DFT results

Calculations on the (101̄0) surface of In₃RhSc₃Sn₂ [P6̄2m] (thickness t = 12.7 Å) with r2SCAN+SOC (remark: doubtful: it includes the strain energy of another functional's geometry) yield a surface formation energy of 0.81 J/m2.
Calculations on an ultrathin sheet of CuC₄NH₃I [P1̄] (1L) with HSE06+D3 yield a cleaving energy of 0.21 J/m2.